Calculated properties

compound; space group; functional; calculated least direct gap [eV]
Tl3SbTeSe2; P212121; HSE06; 1.50